Simulation summary

K2GeAs2 [Ibam], As on Ge's site; r2SCAN+rVV10 with HSE06 band edges; unpaired-electron count n_unp at a net charge of +1 0.00; unpaired-electron count n_unp at a net charge of 0 1; unpaired-electron count n_unp at a net charge of -1 0.00
double perovskite Sr2NdTaO6, lanthanum on the strontium site; r2SCAN with HSE06 band edges (remark: further charges may be stable); FWHM at room temperature of the luminescence from hole capture by a centre of charge 0 0.61 eV
BaLaAgTe2S(011) [#63], Ag-terminated, with Te beneath, from the bulk band edges; r2SCAN+rVV10; electron affinity χ 4.05 eV
Rb2VO(P2O7) [P212121], (110) surface, ending in O over RbO; r2SCAN+U; occupied surface-state level above the bulk VBM 0.24 eV; energy separation of unfilled surface states below the conduction-band bottom 1.18 eV; half the trace of the surface stress tensor (tensile positive) 0.5 N/m
zinc-blende Ge0.5Si0.5(100), Si-terminated, with Ge beneath, from the bulk band edges; r2SCAN; electron affinity χ 4.20 eV
K2ZrGe2O7 [#15], zirconium on the potassium site, optimal growth conditions for forming the defect; r2SCAN with HSE06 band edges; formation energy (charge +3, Fermi level at VBM) -5.49 eV; formation energy (charge +2, Fermi level at VBM) -1.93 eV; formation energy (charge +1, Fermi level at VBM) -0.07 eV; formation energy (charge 0, Fermi level at VBM) 4.97 eV; formation energy (charge -1, Fermi level at VBM) 9.19 eV; formation energy (charge -2, Fermi level at VBM) 13.81 eV
orthorhombic MnCoSi, neutral silicon vacancy defect, Si-rich regime; r2SCAN; ΔEf 3.07 eV
SrSiTeO6(11-22) [#149], O-terminated, with O beneath; r2SCAN; surface energy σ 1.05 J m-2
CuAu-type NiPt(100), terminated by half a layer of Ni, with Pt beneath; r2SCAN; work function φ 4.72 eV
GaAl3N4 [P-43m], Al vacancy, in the growth that favours it most; r2SCAN with HSE06 band edges; midgap formation energy 7.54 eV
Sr2MgReO6(31-1) [#12], O-terminated, with O beneath; r2SCAN; m_loc of the uppermost Re sites 0.26 Bohr magnetons
tungstenite (WS2) [#194], arsenic on the sulfur site; r2SCAN+rVV10 with HSE06 band edges; trap level Et − Ev (0/-) 0.09 eV; trap depth Ec − Et (0/-) 1.48 eV
rhombohedral GdOF(01-12), OF-terminated, with Gd beneath; r2SCAN; m_loc of the uppermost Gd sites 6.83 Bohr magnetons
NbP [#109], dilute fluorine on the phosphorus site; r2SCAN (remark: with a chemical potential of -1.6 eV for the replaced atom); enthalpy of dissolution of the solute from its elemental form -1.28 eV
2H-WSe2, rhenium–nitrogen complex (Re_{W}–N_{Se}); r2SCAN (remark: the donor level of Re_W is probably too deep); pairing energy for (N_{Se}–Re_{W})^× formed from N_{Se}′ + Re_{W}^• (energy released on pairing) 0.32 eV
monoclinic HfO2 [P21/c], Al on Hf's site next to Lu on Hf's site; HSE06 (remark: the host may rearrange around Al_Hf–Lu_Hf(+1); a lower state of Al_Hf–Lu_Hf(+1) may be missing; the host may rearrange around Al_Hf–Lu_Hf(0)); trap level Et − Ev (+/0) 0.94 eV; trap depth Ec − Et (+/0) 4.75 eV
layered perovskite Li2La2Ti3O10(101), terminated by half a layer of O, with La beneath, from the bulk band edges; HSE06; electron affinity χ 2.69 eV
Bi2MgSe4 [R-3m], interstitial H, in the growth that favours it most; r2SCAN+rVV10 with HSE06 band edges; formation energy (charge +1, Fermi level at VBM) 0.86 eV; formation energy (charge -1, Fermi level at VBM) 2.62 eV
RbZnBe3F9 [#188], terbium on the zinc site; r2SCAN with HSE06 band edges (remark: 4f levels left out); trap level Et − Ev (+/0) 6.58 eV; trap depth Ec − Et (+/0) 2.22 eV
Ca3Fe3N5(100) [#2], N-terminated, with Ca beneath, from the bulk band edges; r2SCAN; electron affinity χ 2.17 eV
CaZnSbF(101) [#129], Ca-terminated, with ZnF beneath; r2SCAN; surface energy σ 0.51 J m-2
CdAlSbTe [#160], lithium on the cadmium site; r2SCAN+rVV10 with HSE06 band edges; trap level Et − Ev (0/-) 0.05 eV; trap depth Ec − Et (0/-) 1.73 eV
Cu2ZnSiTeS3 [#8], phosphorus on the silicon site, optimal growth conditions for forming the defect; r2SCAN with HSE06 band edges; midgap formation energy 2.51 eV
InGeTe3 [#148], antimony on the tellurium site; r2SCAN+rVV10 with HSE06 band edges; trap level Et − Ev (+/-) 0.60 eV; trap depth Ec − Et (+/-) 0.54 eV